Calculated properties

| compound | space group | system | method | remark | result |
|---|---|---|---|---|---|
| rock-salt cadmium monoxide | - | (001)-oriented surface, 4.7 Å thick film | DFT-PBEsol | - | workfunction 4.97 eV |
| Ga₂AlPAs₂ | P3m1 | (11-20)-oriented surface, 8.0 Å thick film | PBE0@PBE | - | calculated direct gap E_g,dir 2.881 eV |
| brucite-type H₂CdO₂ | - | two-dimensional (2D) nanosheet, 2 ML | PBEsol+D3(BJ) | - | electron effective mass m* 0.31 mₑ |
| Zn₄TiSiO₈ | F-43m | - | rigid-ion Morse (force field) | - | average volume per atom 10.0 A^3/atom |
| AgTaS₃ | Pnma | (001)-oriented surface, 18.4 Å thick film | DFT-PBEsol | - | electron affinity χ 5.30 eV |
| copper silver sulfide | Cmcm | (100)-oriented surface, 3.9 Å thick film | DFT-PBEsol | - | γ_surf 0.34 J m⁻² |
| Hf₂ZrTiO₈ | Pm | neutral interstitial hafnium, 24-atom supercell | DFT-PBE | - | calculated widest gap in the density of states around E_F 2.900 eV; calculated electronic gap between occupied and empty levels 0.000 eV |
| SrBiTe2F | - | neutral F vacancy in a sheet, 20-atom cell, from the pure elements | DFT-PBEsol | doubtful: the k-mesh, or the interpolation on it, may be too coarse | defect formation energy 5.71 eV |